Calculated properties

HfTaCoNi (space group Amm2) by r²SCAN+rVV10 -> DOS near E_F (about ±0.2 eV) 0.428 states/eV per atom, mean magnitude of the group velocity on the Fermi surface 3.513 10⁵ m/s
CuAl (space group Pm3̄m), biaxially strained by +0.8% in the (001) plane by HISS -> DOS near E_F (about ±0.2 eV) 0.274 states/eV per atom, mean magnitude of the group velocity on the Fermi surface 9.114 10⁵ m/s, avg. in-plane stress (+ = tension) 0.559 GPa
Rh2ZnGa (space group P4/mmm) by HSE06 -> DOS near E_F (about ±0.2 eV) 0.221 states/eV per atom, mean magnitude of the group velocity on the Fermi surface 8.986 10⁵ m/s, G_VRH 95.79 GPa, isotropic Young's modulus in the Voigt–Reuss–Hill (VRH) scheme 247.9 GPa, single-crystal elastic constant C11 316.9 GPa, single-crystal elastic constant C12 147.9 GPa
rutile WO₂, +1% biaxial (100) strain at constant perpendicular cell length by HSE06 -> DOS near E_F (about ±0.2 eV) 0.228 states/eV per atom
SrAgO₂ (space group Cmmm) by PBEsol -> DOS near E_F (about ±0.2 eV) 0.177 states/eV per atom, G_VRH 38.55 GPa, isotropic Young's modulus in the Voigt–Reuss–Hill (VRH) scheme 101.8 GPa, ν_VRH 0.321, polycrystalline longitudinal elastic wave velocity v_l 4.819 km s⁻¹, isotropic aggregate V_S 2.474 km s⁻¹
FeB-type HfSi (space group Pnma) by r²SCAN+SOC -> DOS near E_F (about ±0.2 eV) 0.186 states/eV per atom
TiSn₂ (space group I4/mcm) by r²SCAN+D3(BJ)+SOC -> DOS near E_F (about ±0.2 eV) 0.549 states/eV per atom
TiSe (space group P63/mmc) by HSE06 -> DOS near E_F (about ±0.2 eV) 0.355 states/eV per atom, mean magnitude of the group velocity on the Fermi surface 2.999 10⁵ m/s